First-principles data

compound & space group & case & method & remark & result \\
\hline
hydroxylated monoclinic ZrO2(-111), with 4.5 bridging OH per nm² & - & reaction EtOH → OEt* + H* (by O-H scission; EtOH = ethanol), 1.33 nm² cell, gas at 10 Pa & transition-state theory on rev-vdW-DF2//r2SCAN+rVV10 & this method missed its lab check on sticking probabilities; a lower path may exist; includes a rearrangement of the surface; with estimated vibrations & log10(k/s⁻¹) from the adsorbed state at 250 °C 8.6 \\
a-InGaO (In:Ga = 3:1) & - & O atom (bonded to 3 In; 3.13 Å from the defect) at an O vacancy (charge 0; the missing O was bonded to 2 In and 1 Ga; nearest metals Ga at 1.6 Å, In at 2.0 Å, In at 2.6 Å, In at 2.9 Å and In at 3.7 Å) & HSE06 on r2SCAN geometries & such values missed their lab check; a learned potential made the glass & ¹⁷O quadrupolar coupling constant C_Q 5.69 MHz \\
amorphous Al2O3 surface with an OH density of 7.2 nm⁻² & - & reaction O-H* + MoCl5 → O-MoCl4* + HCl at a full inhibitor layer of bis(dimethylamino)dimethylsilane (bound by SiMe2(NMe2)2 + H* → SiC4H12N* + C2H7N; 1.8 per nm²), 1.11 nm² periodic slab model & HSE06-D3(BJ)//r2SCAN+rVV10 & not checked against measurements; its electronic state is in doubt; one patch of a glass that a learned potential made; the slab has a lower form; the top may be a constrained point on the way into the layer & transition-state level, with the zero of energy at the separated reactants -0.50 eV; increase in TS energy caused by the inhibitor, relative to the uninhibited surface, each at its best site 0.95 eV \\
alpha-gallium nitride & - & interstitial W, overall spin moment 2 μB when the defect charge is +2, 1 μB when it is +1, metastable arrangement when it is +1 & r²SCAN & such barriers missed their lab check, and real ones can be far lower & height of the crossing point above the initial-state minimum in the configuration coordinate diagram, hole capture at q = +1 1.57 eV \\
a-GaZnO (Ga:Zn = 2:1) & - & O atom (bonded to 2 Ga and 2 Zn; to 2 Ga and 1 Zn without the defect; 3.64 Å from the defect) at an O vacancy holding one H (charge -1; as H on metal; the missing O was bonded to 2 Ga and 1 Zn; nearest metals Ga at 1.3 Å, Ga at 2.0 Å, Zn at 2.1 Å, Ga at 3.1 Å and Ga at 3.3 Å) & LAK on r2SCAN geometries & such values missed their lab check; a learned potential made the glass; metals trap two of the electrons, and in HSE06 such forms are almost never as stable as charge +1 & ¹⁷O quadrupolar coupling constant C_Q 2.89 MHz \\
Si(100)-(2×1), with one NH2 and one H on each dimer, and every NH2 on the same side of the row & - & surface N atom (bonded to 2 H and Si, and to Mo of the adsorbate; 0.1 Å below the adsorbate-free surface's top heavy atom; N-Si 1.80 Å, N-adsorbate Mo 2.35 Å) beside intact adsorbed MoO2Cl2, coverage 0.85 per nm² & PBEsol ΔSCF on r2SCAN+rVV10 geometries & its lab check passed, but had no case like this; at best metastable, as a reacted form is lower & E_B(N 1s) (adsorbate-free surface E_vac = 0, calibrated to one experimental line) 403.12 eV \\
amorphous In-Ga-Zn-O (In:Ga:Zn = 2:1:1) & - & mean spectrum of 8 random O atoms, melt-quench model no. 1, without defects, 1 eV smearing, energy calibration from the experimental ZnO peak position & r2SCAN with half a core hole & such values missed their lab check; a learned potential made the glass & E_onset (O K-edge, σ = 0.25 Mb) 531.57 eV; centroid energy of the O K-edge absorption spectrum between 528 and 548 eV 538.56 eV; 1st peak energy in O K-XANES (of 2 peaks) 534.4 eV; E_peak (O K-edge XAS, 2nd of 2 peaks) 537.9 eV \\
pair of neutral B and Ag atoms in vacuum & - & different orbitals for different spins, lowest state found & scalar-relativistic Hartree-Fock & unlike r2SCAN's & twice the total spin projection (2S_z) at 1.2 Å 2; twice the total spin projection (2S_z) at 1.3 Å 2; twice the total spin projection (2S_z) at 1.4 Å 2; twice the total spin projection (2S_z) at 1.5 Å 2; twice the total spin projection (2S_z) at 1.6 Å 2; twice the total spin projection (2S_z) at 1.8 Å 2 \\
beryllium oxide & P63mc, No. 186 & intrinsic I_1 fault on the (0001) plane, 3% tensile strain normal to the plane, including the work done against the constant normal stress & PBEsol on r2SCAN geometries & not checked against measurements & planar fault energy 27.8 mJ/m² \\
amorphous In-Ga-Zn oxide (In:Ga:Zn = 1:3:2) & - & Zn atom (bonded to 5 O at 2.02 to 2.22 Å), defect-free, quenched sample 7 & HSE06 on r2SCAN geometries & such values missed their lab check; a learned potential made the glass & C_Q (e²qQ/h) of ⁶⁷Zn 9.3 MHz \\
Ge on the Al site at the 180° domain boundary on the (21-30) plane in wurtzite AlN & - & IDB* with kinks 2.5 u.c. apart, migration step = shift of the existing kinks, q = +1, A_wall = 82 Å² per defect & PBEsol on r2SCAN+rVV10 geometries & not checked against measurements; uncorrected for its images' field, which can attract the wall & defect–domain-wall binding energy (positive = attractive) 0.009 eV; energy difference between the two domains (absolute value) 0.000 eV \\
ZnInGaO4 & R3m & Sn on Zn's site, ordered model, charge +2, no free-carrier scattering, 1e20 defects/cm³ & r2SCAN + T-matrix and Boltzmann transport & this method missed its lab check on dopants that give free carriers; the defect's scattering is probably a little low; the real, disordered material conducts heat much less well & average phonon-defect relaxation rate 1/τ at 0.5 THz, force-constant change only 0.011 ns⁻¹; average phonon-defect relaxation rate 1/τ at 1 THz, force-constant change only 0.16 ns⁻¹; average phonon-defect relaxation rate 1/τ at 1.5 THz, force-constant change only 0.94 ns⁻¹; average phonon-defect relaxation rate 1/τ at 2 THz, force-constant change only 6.0 ns⁻¹; average phonon-defect relaxation rate 1/τ at 3 THz, force-constant change only 34 ns⁻¹; average phonon-defect relaxation rate 1/τ at 4 THz, force-constant change only 31 ns⁻¹ \\